According to RPBE//r2SCAN+rVV10, the etch step (*O)SiF3 + HF(g) → *OH + SiF4(g) (HF breaking the last Si-O back bond; once the site has reacted with 2 HF) on OH-terminated a-SiO<sub>2</sub>, 4.1 OH/nm² (at a site where one Si atom starts bonded to F at 1.57, F at 1.57, F at 1.57, O at 1.59 Å, 1.45 nm² cell) (remark: not checked against measurements; a better way to the gas may need less; one patch of a glass that a learned potential made; one site of one small amorphous model; the surface is metastable, as it has a lower form) has a desorption energy of the gaseous product of -0.21 eV.